calcium- and silicon-codoped wurtzite GaN, with 12.5% and 12.5% of cation sites occupied, respectively, cell and ions relaxed to zero stress, single Ga36Ca6Si6N48 SQS cell by r2SCAN (remark: not checked against measurements) -> open-circuit longitudinal sound velocity along the c axis 7.82 km s⁻¹
Langmuir–Hinshelwood step HI* + O* → OH* + I* on Si-terminated NbSi2(10-12) by rev-vdW-DF2 (remark: this method missed its lab check; the surface itself rearranges) -> activation barrier from reactants adsorbed at infinite separation 0.07 eV
amorphous In-Ga-Zn oxide (In:Ga:Zn = 2:1:1), Zn atom (with a share of the trapped electrons; neighbours O at 1.93, 1.95 and 2.13 Å; nearest metal In at 2.64 Å; 1.68 Å from the defect) at an O vacancy (charge 0; the missing O was bonded to 3 In and 1 Zn; nearest metals Zn at 1.7 Å, In at 2.1 Å, In at 2.1 Å, In at 2.6 Å and In at 3.5 Å) by r2SCAN ΔSCF (remark: not checked against measurements; a learned potential made the glass) -> Zn 2p core-level shift (CLS) from the mean Zn binding energy in the pristine film 0.02 eV
WC (space group P-6m2, hexagonal), WC-type, uniaxial tension along [10-10], other stress components relaxed by r2SCAN -> small-strain Young's modulus 642 GPa